{"formula": "SnF₃", "sg": "Fm3̄m", "case": "substitutional Pb on the Sn site (Pb_Sn) (site 2 of 2), 1/8 substitution", "xc": "hybrid DFT (HSE06)", "remark": "doubtful: it includes the strain energy of another functional's geometry", "substitution energy [eV]": -0.68}
{"formula": "BaAlGe", "sg": "P63/mmc", "case": "La substituting for Ba (site 1 of 2), 1 in 16", "xc": "r²SCAN+SOC", "remark": "doubtful: it includes the strain energy of another functional's geometry", "substitution energy [eV]": -0.30}
{"formula": "In₂S₂Se", "sg": "C2/c", "case": "substitutional Hg on the In site (Hg_In), 1/12 substitution", "xc": "r²SCAN+SOC", "remark": "doubtful: it includes the strain energy of another functional's geometry", "substitution energy [eV]": 2.44}
{"formula": "ZrSe₂", "sg": "P4/nmm", "case": "substitutional As on the Se site (As_Se) (8-fold site), 1/16 substitution", "xc": "PET-OMat-S (machine-learned potential)", "substitution energy [eV]": 0.82}